## NiAs-type PtSn, point defect W$_\text{Pt}$, 1 out of 16
DFT (r2SCAN) results
mean density of states in a window of roughly ±0.4 eV centred on E$_F$: 0.392 states/eV per atom

## In$_7$P$_2$Sb$_5$ (Cm, no. 8), point defect V$_\text{Sb}$[0] (site 1 of 5), 42-atom supercell
DFT (r2SCAN) results
average outward displacement of the defect's nearest neighbors: -0.392 Å
max. displacement of host atoms: 0.597 Å

## AlFeMnMo (F$\bar{4}$3m, no. 216)
MACE-MPA-0 (machine-learned potential) results
G$_{Hill}$: 79.16 GPa
Young's modulus (Voigt–Reuss–Hill average): 209.0 GPa
stiffness matrix element C11: 262.1 GPa
stiffness matrix element C12: 159.3 GPa
stiffness matrix element C44: 105.8 GPa
isotropic Poisson ratio (VRH): 0.320

## Ti3Co5B2 (P4/mbm)
DFT (r2SCAN) results
mean density of states in a window of roughly ±0.4 eV centred on E$_F$: 0.595 states/eV per atom

## K2NaI3 (Immm), (100) surface, 9.5 Å film
DFT (PBEsol) results
electron affinity χ: 2.07 eV

## ThSi2-type Si$_2$Y (I4$_1$/amd, no. 141), point defect Ta$_\text{Y}$, Ta doping level: 25%
rev-vdW-DF2 results
mean density of states in a window of roughly ±0.4 eV centred on E$_F$: 0.371 states/eV per atom

## Ag5In3 (Cmmm), Cd substituting for In (next to 8 Ag and 4 In), 1 in 12
DFT (PBEsol) results
mean density of states in a window of roughly ±0.4 eV centred on E$_F$: 0.298 states/eV per atom

## S$_4$Se$_3$SiY$_8$ (R$\bar{3}$m, no. 166), point defect Te$_\text{Se}$, 1 out of 6
DFT (LDA) results
mean density of states in a window of roughly ±0.4 eV centred on E$_F$: 0.374 states/eV per atom

## Ni$_4$P$_2$Sr (P4$_2$/mnm, no. 136), (001)-oriented surface, 8.7 Å thick
r²SCAN+rVV10 results
E$_{surf}$: 1.67 J/m2

## AlCr$_4$W (F$\bar{4}$3m, no. 216), point defect Mn$_\text{Cr}$, 1 out of 16
MACE-MPA-0 (machine-learned potential) results
ΔE$_{sub}$: 0.00 eV

## GeN$_2$Sr (I$\bar{4}$2d, no. 122), (110)-oriented surface, 4.0 Å thick
TASK results
electron affinity χ: 0.86 eV

## GaMo$_4$Se$_8$ (I$\bar{4}$m2, no. 119), point defect Te$_\text{Se}$ (3-fold site), 1 out of 16
DFT (r2SCAN) results
remark: doubtful: the cells may differ in a second way, such as a distortion that only some of them made, so their differences needn't come from the stated change
lattice parameter along the a axis: 7.278 Å
c lattice constant: 10.29 Å
relative change in volume per atom: 1.362 %

## Li3NbO4 (Pmn21), neutral Li-on-Nb antisite, 32-atom cell
r²SCAN+D3(BJ) results
total magnetization of the cell: 4 μB
max. atomic spin moment m$_s$: 1.044 μB

## IrZnGa (P-62m)
DFT (PBEsol) results
remark: without LO-TO splitting
top zone-centre optical mode: 249 cm^-1

## La$_2$N$_2$Sn$_3$Y$_4$ (I$\bar{4}$m2, no. 119)
DFT (PBEsol) results
atomic volume: 25.7 Å3/atom

## ClNiO$_3$Sr$_2$, (100)-oriented slab, ~8 Å thick, outermost Ni replaced by Mn
DFT (PBEsol) results
ionisation energy: 3.91 eV